- BaHfLa₂O₆ [R3, No. 146]: MACE-MPA-0 (machine-learned potential) bulk elastic modulus 103 GPa
- Au₄Ga₃Hf₄In [P-43m, No. 215]: DFT-PBEsol (remark: without LO-TO splitting) highest-frequency Γ mode without LO–TO splitting 194 cm⁻¹
- Hf₂La₂O₇ [C2/m, No. 12]: DFT-PBEsol formation enthalpy -3.5 eV/atom
- Ag₂CdTe₄V [I-42m, No. 121]: HISS (remark: doubtful: it relaxed to a cell whose proportions differ from the given one's by over 8%) calculated VBM–CBM gap 0.0 eV
- At₂Cs₂ORb₂ [I4/mmm, No. 139]: DFT-r2SCAN static εr 7
- SSe₂Sn₄Te [R3m, No. 160]: DFT-r2SCAN cell volume per atom 28 Å³/atom
- Cu₂HfZr [P4mm, No. 99]: optB88-vdW formation enthalpy -0.2 eV/atom
- Al₂CO [P-4m2, No. 115], +2% biaxial strain in the (001) plane, other dimensions held: RS-DDH calculated VBM–CBM gap 2.3 eV